cubic CsSnI3 (Pm-3m): theory against experiment

Lattice constant a
- calculated, PBEsol: 6.158 Å
- measured: 6.219 Å (α, cubic perovskite, high-temperature phase, stable above 426 K)